SevenNet-0 (machine-learned potential) run on BaCaZr2O6 (space group P4/mmm), started as P4/mmm (form 1) finished: formation energy from the elements = -3.18 eV/atom